SiH4 adsorbed on Ir(111) precovered with 13.6 F per nm², 1.03 nm² cell by RPBE//rev-vdW-DF2 (remark: the same calculation in rev-vdW-DF2 missed its lab check on clean surfaces; an adsorbed state may be short-lived; it may split as it lands) → adsorbate binding energy (negative = attractive) -0.56 eV
CO adsorbed at the fluorinated (-111) face of monoclinic ZrO₂, 18.0 F per square nanometre, adsorbed without dissociation, 0.75/nm² by rev-vdW-DF2//r²SCAN+rVV10 (remark: not checked against measurements; the surface is metastable, as it has a lower form) → electronic adsorption energy ΔE_ads, exothermic negative -0.29 eV